## Ba2TeSe2S (#1)
optB88-vdW results
remark: doubtful: the k-mesh, or the interpolation on it, may be too coarse
Ba2Se3S–Ba2Te3S mixing energy (P1 endmembers as reference): -2.247 meV/atom